Calculated properties

LaLuY2O6 in Pm, -1% uniaxial strain along [010] | LAK (remark: doubtful) | orientationally averaged effective hole mass (harmonic average) 1.237 m0
Sb2SeTe2, two-dimensional (2D) nanosheet, uniaxial strain of -1.5% parallel to the shortest primitive vector | DFT-r2SCAN | orientationally averaged effective hole mass (harmonic average) 0.269 m0 | E_strained − E_unstrained 1.361 meV/atom | uniaxial membrane stress (negative in compression) -0.950 N/m
β-Mg3As2, under biaxial strain of -2% in the (10-10) plane | DFT-PBEsol | orientationally averaged effective hole mass (harmonic average) 0.168 m0 | E_strained − E_unstrained 4.928 meV/atom | half-trace of the in-plane stress tensor (compression negative) -1.899 GPa
TiZrHf2O8 in P-42m, No. 111, under biaxial strain of -1.5% in the (001) plane | DFT-PBEsol | orientationally averaged effective hole mass (harmonic average) 2.389 m0